First-principles data

Compound	Symmetry	Method	Remark	Electron mass in HSE06, in the heaviest direction [mₑ]
MgMoN2	P63/mmc	HSE06	or more	50